{"formula": "indium gallium aluminum antimonide In₄GaAlSb₆", "sg": "No. 8", "case": "+3% uniaxial deformation along [100]", "xc": "DFT (PBEsol)", "calculated bandgap energy [eV]": 0.00}
{"formula": "Cu", "sg": "Fm-3m", "case": "+0.8% uniaxial strain along [111]", "xc": "revTPSS", "calculated bandgap energy [eV]": 0.00, "experiment": "unstrained Cu (Fm-3m): band gap 0 eV (a metal, no gap)"}
{"formula": "tin selenide SnSe₂", "case": "nanosheet", "xc": "DFT (PBE)", "ionization energy [eV]": 6.04}
{"formula": "Ga2Se2Te", "case": "sheet, on the lattice of Sb2Se2Te", "xc": "DFT (PBE)", "remark": "doubtful", "electron work function [eV]": 5.44}
{"formula": "Co-Ni-Cu-Al compound Co₂NiCu₂Al₅", "sg": "No. 99", "case": "+1.5% biaxial strain parallel to (001), zero out-of-plane strain", "xc": "DFT (PBEsol)", "total magnetic moment per atom [μ_B/atom]": 0.08}
{"formula": "Ru-Pt compound Ru₁₁Pt", "sg": "No. 25", "case": "+1.5% uniaxial deformation along [100]", "xc": "LAK", "DOS near EF (about ±0.4 eV) [states/eV per atom]": 0.846}
{"formula": "HfZrS2Se2", "case": "sheet, +1.5% biaxial strain in its plane", "xc": "DFT (r2SCAN)", "ionization energy [eV]": 6.33}
{"formula": "cerium gold silicide CeAu₄Si₂", "sg": "No. 65", "case": "biaxially strained by +1.5% in the (100) plane", "xc": "DFT (PBE)", "maximum distance from Si to its first-shell neighbors [Å]": 2.556, "out-of-plane strain normal to (100) [%]": -1.551}
{"formula": "Na5NiSO2", "sg": "P4/mmm", "case": "-2% biaxial strain in the (100) plane", "xc": "MACE-MPA-0 (machine-learned potential)", "E_strained − E_unstrained [meV atom⁻¹]": 4.187, "average of the two in-plane principal stresses (tension taken as positive) [GPa]": -1.779}
{"formula": "lanthanum yttrium niobium oxide LaYNb₂O₈", "sg": "No. 5", "case": "under +6.75% shear between [100] and [010]", "xc": "DFT (PBE)", "conduction-band effective mass [m_0]": 1.37}
{"formula": "MgP₂Si", "sg": "No. 156", "xc": "PET-OMat-S (machine-learned potential)", "min. optical phonon freq. at Γ (imag. as negative) [cm^-1]": 91.33}
{"formula": "wurtzite-stannite Cu₂MgS₄Si", "xc": "PET-OMat-S (machine-learned potential)", "incompressibility [GPa]": 74}
{"formula": "titanium niobium nitride TiNbN₂", "sg": "No. 166", "xc": "DFT (r2SCAN)", "calculated bandgap energy [eV]": 0.00}
{"formula": "barium lead tin oxide BaPbSn₂O₆", "sg": "No. 123", "xc": "DFT (PBE)", "incompressibility [GPa]": 139}
{"formula": "aluminum indium gallium oxide AlInGa₂O₆", "sg": "No. 164", "xc": "DFT (PBEsol)", "incompressibility [GPa]": 197}
{"formula": "MoSe₂Te₂W", "sg": "No. 156", "case": "-0.8% uniaxial deformation along [11̄00]", "xc": "PBE+D3(BJ)", "remark": "without LO-TO splitting", "highest phonon wavenumber at q = 0 (without LO–TO splitting) [cm^-1]": 321}
{"formula": "SbTe₃", "sg": "No. 160", "xc": "PET-MAD-S 1.6 (machine-learned potential)", "volume per atom [Å³ per atom]": 31.5}
{"formula": "ordered BiTe₀.₅Se₀.₅", "sg": "No. 156", "case": "+2.25% biaxial strain parallel to (0001), zero out-of-plane strain", "xc": "revPBE+D3(BJ)", "E_strained − E_unstrained [meV atom⁻¹]": 10.01, "average of the two in-plane principal stresses (tension taken as positive) [GPa]": 2.232}
{"formula": "Mn-Pt-Ag-Pb compound MnPtAgPb", "sg": "No. 111", "xc": "DFT (PBEsol)", "volume per atom [Å³ per atom]": 17.8}
{"formula": "cesium rubidium zirconium fluoride CsRbZrF₆", "sg": "No. 164", "case": "+1.5% uniaxial deformation along [11̄00]", "xc": "DFT (PBEsol)", "E_strained − E_unstrained [meV atom⁻¹]": 0.218, "uniaxial tensile stress (negative in compression) [GPa]": 0.443}
{"formula": "YPb2TaO6", "sg": "P4/mmm", "case": "at 12 GPa", "xc": "DFT (PBE)", "volume per atom [Å³ per atom]": 14.0}
{"formula": "Bi₂SeTe₂", "sg": "No. 166", "case": "biaxially strained by -2% in the (0001) plane", "xc": "PBE+D3(BJ)", "out-of-plane strain normal to (0001) [%]": 2.204}
{"formula": "Fe-Au compound FeAu₇", "sg": "No. 139", "case": "+2% strain along the [110] axis, no transverse cell relaxation", "xc": "DFT (PBEsol)", "DOS near EF (about ±0.4 eV) [states/eV per atom]": 0.731, "maximum local spin moment [μB]": 3.155, "E_strained − E_unstrained [meV atom⁻¹]": 3.929, "uniaxial tensile stress (negative in compression) [GPa]": 3.495}
{"formula": "lithium gallium oxide LiGaO₂", "sg": "No. 92", "case": "cell parameters taken from LiAlO₂", "xc": "optB88-vdW", "conduction-band effective mass [m_0]": 0.42}
{"formula": "AlO₃Y perovskite", "case": "+2% uniaxial deformation along [001]", "xc": "HSE06@PBE", "calculated bandgap energy [eV]": 7.49}
{"formula": "Pd-Au compound PdAu", "sg": "No. 166", "case": "+2.25% biaxial strain parallel to (0001), zero out-of-plane strain", "xc": "revPBE", "DOS near EF (about ±0.2 eV) [states/eV per atom]": 0.648, "mean carrier speed at the Fermi energy [10⁵ m/s]": 4.868, "E_strained − E_unstrained [meV atom⁻¹]": 15.46, "average of the two in-plane principal stresses (tension taken as positive) [GPa]": 6.034}
{"formula": "AsBi₃Ca₂Mg₄", "sg": "No. 8", "xc": "MACE-MPA-0 (machine-learned potential)", "formation energy from the elements [eV atom⁻¹]": -0.62}
{"formula": "RbMnZn3F9", "sg": "P-6c2", "xc": "PBE+U", "volume per atom [Å³ per atom]": 19.3}
{"formula": "lead aluminum niobium oxide Pb₂AlNbO₆", "sg": "No. 123", "xc": "MACE-MPA-0 (machine-learned potential)", "c44 [GPa]": 98.32}
{"formula": "scandium indium aluminum nitride ScInAlN₃", "sg": "No. 156", "case": "biaxially strained by -0.5% in the (0001) plane", "xc": "DFT (PBEsol)", "E_strained − E_unstrained [meV atom⁻¹]": 0.927, "average of the two in-plane principal stresses (tension taken as positive) [GPa]": -2.520}
{"formula": "HHg₂P", "sg": "No. 160", "xc": "DFT (PBEsol)", "formation energy from the elements [eV atom⁻¹]": 0.41}
{"formula": "titanium niobium silicide TiNbSi₂", "sg": "No. 71", "case": "biaxially strained by -0.5% in the (001) plane", "xc": "DFT (PBEsol)", "maximum distance from Si to its first-shell neighbors [Å]": 2.938, "out-of-plane strain normal to (001) [%]": 0.527}